Computed values

We ran r²SCAN+rVV10 on the reaction HfCp(NMe2)3 → C11H22HfN3* + H* (by C-H scission; HfCp(NMe2)3 = (cyclopentadienyl)tris(dimethylamido)hafnium) on bare NiSi(010), in the setting Pnma, whose b is the shortest axis (1.13 nm² cell) (remark: this method missed its lab check on barriers; crowded by its periodic images; the slab has a lower form) and found that its ETS − EIS, with the adsorbed state as initial state (IS) is 1.16 eV and its apparent barrier (transition state vs. separated reactants) is -1.16 eV.

We ran transition-state theory on HSE06-D3(BJ)//r²SCAN+rVV10 on the reaction O-H* + InCp → O-In* + CpH (InCp = (cyclopentadienyl)indium) at a full inhibitor layer of (dimethylamino)trimethylsilane (bound by SiMe3(NMe2) + H* → SiC3H9* + C2H7N; 2.7 per nm²) on a-Al2O3 (7.2 OH/nm²) (1.11 nm² cell, gas at 10 Pa) (remark: not checked against measurements; one patch of a glass that a learned potential made; the slab has a lower form; with estimated vibrations) and found that its Arrhenius parameter Ea for the rate constant from the adsorbed state at 250 °C is 0.86 eV, its log10(k/s⁻¹) from the adsorbed state at 250 °C is 4.2, its lg(k_rev/s⁻¹), T = 250 °C is 3.0, its log10(k_des/s⁻¹) of the gaseous product at 250 °C is 12.7 and its decadic logarithm of the reaction probability per incident molecule at 250 °C is -6.7.

We ran transition-state theory on optB88-vdW//r²SCAN+rVV10 on the reaction C4H10O3P* → C4H10O2P* + O* at a full inhibitor layer of butylphosphonic acid (bound by BuPO3H2 → PC4H10O3* + ½ H2; 5.4 per nm²) on bare Co(0001) (1.47 nm² cell) (remark: r2SCAN+rVV10 missed its lab check on layers' densities and losses; faster ways of decomposing weren't searched; the product can fall back, so it assumes a further step that takes 1 s; the products may lie far above their lowest places; with estimated vibrations) and found that its base-10 logarithm of the per-site net rate in s⁻¹ at 150 °C, assuming no competing reactions is -17.0, its base-10 logarithm of the per-site net rate in s⁻¹ at 250 °C, assuming no competing reactions is -13.8, its base-10 logarithm of the per-site net rate in s⁻¹ at 350 °C, assuming no competing reactions is -11.6 and its base-10 logarithm of the per-site net rate in s⁻¹ at 450 °C, assuming no competing reactions is -10.0.

We ran rev-vdW-DF2//r²SCAN+rVV10 on the reaction O-H* + HfCl4 → O-HfCl3* + HCl at a full inhibitor layer of ethanol (bound by EtOH + OH* → C2H5O* + H2O; 3.4 per nm²), less one molecule per cell, on amorphous MoO3 with 4.1 OH/nm² (model of the native oxide on Mo) (1.46 nm² cell) (remark: not checked against measurements; from a constrained structure, not a true saddle; one patch of a glass that a learned potential made; the products lie above the transition state) and found that its apparent barrier (transition state vs. separated reactants) is -0.46 eV and its inhibitor-induced shift in transition-state energy (inhibited minus uninhibited surface, each at its best site) is 0.03 eV.